Computed values

## Na2LuBiS4 (R-3m)
hybrid DFT (HSE06) results
calculated energy gap: 2.4 eV

## LiSrAgTe2 (P2/m)
r2SCAN+rVV10 results
heat of formation: -1.2 eV per atom

## MnNiCuAl (F-43m)
DFT (r2SCAN) results
E_AFM − EFM at the same geometry: 75.5 meV per magnetic atom
change in E_AFM − EFM per 1% volume expansion: -0.56 meV per magnetic atom
(V_↑↑ − V_↑↓)/V_↑↓: -0.12 %
ratio of local moment magnitudes in the ferromagnetic state to those in the antiferromagnetic state: 1.01

## Li4CuAlS4 (P21/m)
DFT (PBE) results
atomic volume: 16 Å³/atom

## Sr3Ge4O5Se6 (Cm)
hybrid DFT (HSE06) results
calculated energy gap: 3.3 eV

## thallium cadmium iodide (TlCdI3) (Cc)
HSE06, on r2SCAN's cells results
dE_g/dP (HSE06): -662.3 meV per GPa

## rubidium silver telluride (RbAg5Te3) (P4/mmm)
r2SCAN+rVV10 results
bulk elastic modulus: 38 GPa

## europium magnesium fluoride (EuMg2F6) (Fm-3m)
DFT (r2SCAN) results
calculated smallest valence-to-conduction band separation at the same k-point: 1.96 eV

## intermetallic SrNi4Sn2 (I4/mcm)
DFT (r2SCAN) results
heat of formation: -0.3 eV per atom

## LaPtAsO6 (P312)
hybrid DFT (HSE06) results
calculated energy gap: 4.2 eV

## Fe7O9F3 (P1)
r2SCAN+U results
D_calc: 4.94 g/cm³

## silver iron chloride (Ag2FeCl4) (Cmmm)
r2SCAN+rVV10 results
largest atom-resolved magnetic moment: 3.56 μ_B
μ0M: 0.00 T
energy of the lowest non-ferromagnetic order relative to the ferromagnetic state: -3 meV per magnetic atom

## copper chromium fluoride (CuCrF6) (P2/c), transition: Néel
DFT (r2SCAN) results
ΔE (magnetically ordered → spin-disordered): 78 meV per spin
proportion of spin magnitude preserved under magnetic disorder: 102 %
pressure change on spin disordering: 0.5 GPa

## Ca2CdSnS4 (Pmm2)
DFT (r2SCAN) results
calculated smallest valence-to-conduction band separation at the same k-point: 1.70 eV

## zinc platinum oxide (Zn2Pt3O8) (C2/m), non-spin-polarized
DFT (r2SCAN) results
heat of formation: -0.9 eV per atom

## lithium manganese chromium oxide (Li2MnCrO4) (C2/c)
PBE+U results
D_calc: 4.13 g/cm³

## HfMoO4(SeO3) (P1)
r2SCAN+D4, averaged at 300 K results
direction-averaged hole mass: 4.83 m₀

## hieratite (K2SiF6)
hybrid DFT (HSE06) results
high-frequency dielectric constant ε∞: 1.79
minimum optical phonon frequency at q = 0: 34 1/cm
highest phonon frequency at Γ with the non-analytical term correction: 810 1/cm

## V3Re3Si2B (P-62m)
DFT (r2SCAN) results
D_calc: 11.46 g/cm³
energy of cohesion: 6.35 eV per atom
DOS at the Fermi level: 0.48 per eV per atom

## rubidium mercury nickel fluoride (Rb2HgNiF6) (Fm-3m)
r2SCAN+U results
net magnetic moment μ: 0.0 μB per atom

## cesium thallium lutetium fluoride (CsTlLuF5) (P-1)
DFT (PBE) results
D_calc: 6.15 g/cm³
energy of cohesion: 4.73 eV per atom

## ε-TiO
DFT (PBEsol) results
300 K nanowire resistivity for a square cross section 8 nm on a side: 56.3 micro-ohm cm

## barium bismuth gold oxide (BaBiAuO2) (Cmcm)
r2SCAN+rVV10 results
atomic volume: 22 Å³/atom

## BaCa3As2O (I4mm)
r2SCAN+rVV10 results
heat of formation: -2.0 eV per atom